LDA run on wurtzite AlP(101̄0) slab (space group #186), 16.7 Å thin film finished: E_vac − E_VBM = 5.82 eV
PBEsol run on Co₂MnP₂W (space group #31) finished: calculated bandgap = 0.00 eV
LDA run on ordered KTa₀.₅Nb₀.₅O₃ (space group #123), neutral V_O center (next to 1 Nb and 1 Ta), 30-site supercell finished: mean radial displacement of the defect's first coordination shell (positive outward) = 0.070 Å, maximum change in position of a host atom = 0.109 Å
PBEsol run on LaSr, (112̄0) slab, around 12 angstroms thick, outermost strontium swapped out for calcium finished: workfunction = 2.85 eV